DFT results

[rev-vdW-DF2//r²SCAN+rVV10] O2 on α-quartz SiO2(10-10) hydroxylated with 7.6 vicinal ≡Si–OH per nm², not dissociated, surface concentration 0.76E14 cm-2 (remark: the same calculation in r2SCAN+rVV10 missed its lab check): adsorption energy E_ads (negative = exothermic) = -0.09 eV
[ωB97M-V/SMD//B3LYP-D4 with 12 explicit outer waters] displacement of H2O from [Ce(H2O)8]³⁺ by CH4N2O to form [Ce(CH4N2O)(H2O)7]³⁺ in aqueous solution, ligand, in any protonation state: urea (remark: this method missed its lab check; the method's mean absolute error on like measurements is 2.5 log units): log10 of the stability constant at 25 °C = 1.9, standard Gibbs energy of reaction (Δ_rG°) at 25 °C = -10.9 kJ mol⁻¹
[PW6B95-D3(BJ)//ωB97X-D3(BJ)] gas-phase proton-transfer reaction SiH2FI + HF → SiH2F2 + HI: ΔH of reaction at 298 K = -68.8 kJ mol⁻¹
[DD-PBE0 on HSE06 geometries] silicon, Sb–S complex (SbSi–SSi), charge 0, spin 1/2, about C3v symmetry, nucleus: Si with 4 Si at 2.36 Å, 4.46 Å from the atom with the most spin, mean of 3 alike (remark: the cell is far too small for this state; the isotropic part lacks core polarization): Si-29 contact hyperfine constant = -14.1 MHz, anisotropic HF interaction constant b for ²⁹Si (defined by A∥ = a + 2b) = 0.04 MHz
[HSE06 + one-dimensional multiphonon theory] diamond (carbon), In on a lattice site (InC), net spin moment: 2 μB for charge +1, 1 μB for charge 0 (remark: from an extrapolated curve; other routes probably dominate; such values missed their lab check badly, and real capture can be far faster): direct non-radiative multiphonon capture cross-section for holes at 300 K, defect initially in charge state 0 = 2.3e-17 cm², direct non-radiative multiphonon capture cross-section for holes at 150 K, defect initially in charge state 0 = 2.5e-17 cm², direct non-radiative multiphonon capture cross-section for holes at 450 K, defect initially in charge state 0 = 3e-17 cm², nonradiative hole capture coefficient at 300 K, direct multiphonon emission, for a centre initially in charge state 0 = 3.5e-10 cm³/s, E_a(σ_p) near 300 K, q = 0 before capture = 0.01 eV
[r²SCAN+rVV10] N substituting for O at the 180° domain wall on (010) in ferroelectric orthorhombic (Pca2_1) HfO2, with the tetragonal pattern reversed and the polar layers in register, which is locally Pbca, at -2% biaxial strain across the polar axis, charge -1, defect at (0.25, 0.75, 0.25) of the non-polar parent's cell, 3-fold O site, one defect per 52 Å² of wall: shortest N bond length at the most stable site at the domain wall = 1.98 Å, net atomic charge of N from Bader analysis, most stable site at the DW = -1.70 e, min. N bond length (preferred domain) = 1.97 Å, N Bader charge in the more stable domain = -1.70 e
[PBE0-D3(BJ)//ωB97X-D3(BJ)] intermediate of the gas-phase ligand exchange WOF4 + Al(N(CH3)2)3 → WO(N(CH3)2)F3 + Al(N(CH3)2)2F, singlet state, after bond formation but before bond cleavage (remark: not checked against measurements): ΔH_298 with respect to the isolated reactants = -173.8 kJ mol⁻¹
[HSE06] monoclinic ZrO2 in P21/c, Si on Zr's site next to Y on Zr's site, charge 0, spin 1/2, about C1 symmetry, nucleus: Zr with 7 O at 2.05 to 2.22 Å, 2.19 Å from the atom with the most spin (remark: a lower, rearranged state exists; the isotropic part is numerically unsure by about 3 MHz; the isotropic part lacks core polarization): ⁹¹Zr isotropic hyperfine coupling constant = 14.4 MHz
[PBE0-D3(BJ)/SMD//B3LYP-D4] Si–N bond cleavage in the silicon nitride cluster model Si(NH2)2(OH)-NH2 by two HF molecules in aqueous solution, microsolvated by 3 additional H2O, c(preassociated etchant) = 1 mol/L, competing associative path, not the lowest path found (remark: this method missed its lab check; ωB97M-V's Si-N barriers are far below those from measured etch rates): ΔG‡ at 25 °C (maximum rise in G from the reactants or any prior minimum) = 53.1 kJ mol⁻¹
[PBEsol on rescaled r²SCAN geometries] niobium phosphide in I4_1md, freestanding 0.67 nm thick membrane with (100) surface orientation, made, thickness: 4 atomic layers, top-side adsorbate: ordered F at 2.6 atoms/nm², temperature: 300 K, transport direction: [010] (remark: not checked against measurements): ballistic conductance per unit width at E − E_F = -0.2 eV = 3.84 G₀/nm, ballistic conductance per unit width at E − E_F = -0.1 eV = 3.29 G₀/nm, ballistic conductance per unit width at E − E_F = +0.1 eV = 3.72 G₀/nm, ballistic conductance per unit width at E − E_F = +0.2 eV = 3.05 G₀/nm
[harmonic transition-state theory on r²SCAN+rVV10//rev-vdW-DF2] decomposition of SiH2I2* into SiH2I* and I* over the Mo/Si-terminated (110) facet of MoSi2 in its tetragonal phase (remark: the same calculation in rev-vdW-DF2 missed its lab check on barriers; it probably has a faster way to split; further bonds break past the saddle): 200 °C forward rate constant, log10(k/s⁻¹) = 10.7, 300 °C forward rate constant, log10(k/s⁻¹) = 11.0, 400 °C forward rate constant, log10(k/s⁻¹) = 11.3, log10 of the site-normalized backward rate constant in s⁻¹ at unit coverages, 300 °C = 10.3, log10 of the reaction probability per gas-surface collision at 300 °C = 0.0
[r²SCAN on r²SCAN+rVV10 geometries] amorphous Si2N2O with 1.7 NH2, 3.4 OH and 3.4 NH per nm², O atom (in HO2; bonded to H and O; accepting an H bond from O, donating an H bond to N) of the adsorbed product of the step NH2* + H2O2 → OOH* + NH3, coverage 0.85 per nm² (remark: one small patch, and a learned potential made the glass; the surface is metastable, as it has a lower form; the product may have lower forms; less sure, as electrons probably drifted into a level that the hole pulls down): Q_Bader of O (final state, incl. core-hole charge) = -0.40 e, adsorbate Bader electron gain in the core-hole state (overstates charge transfer) = 0.31
[RPBE//rev-vdW-DF2] CH3CH(CH3)OH adsorbed on Ru(0001) precovered with 1.3 dmpd per nm², 1.59 nm² cell, dmpd: 2,4-dimethylpentadienyl (remark: the same calculation in rev-vdW-DF2 missed its lab check on clean surfaces): E_ads (negative if bound) = 0.16 eV
[r²SCAN+rVV10] a single Hf adatom on bare ZrN(100) (remark: this method missed its lab check on barriers; the program warned about an electronic state): minimum activation energy for surface diffusion by hopping = 1.079 eV
[r²SCAN+rVV10] one Na atom on free-standing monolayer 1H-MoS2 with two S vacancies, one in each face and as close as they can be, at 6% biaxial tension (remark: this method missed its lab check): adsorption energy at the most stable site, relative to the isolated atom (positive = bound) = 2.92 eV, formation energy at the most stable site, referenced to bulk Na = -1.79 eV, energy of the lowest-energy site referenced to the adatom on the pristine sheet = -0.50 eV
[r²SCAN] an extra N atom in amorphous Ta50C25N25, mean over cells (remark: not checked against measurements; a cell of the glass isn't fully settled; the settled glass's own saddles weren't calculated, which makes the barrier unsure; leaves out a cell with no converged saddle; exchange with the host's own atoms wasn't searched, and may be easier; a learned potential made the glass): zero-point vibrational correction to E_P from N2 gas = 0.00 eV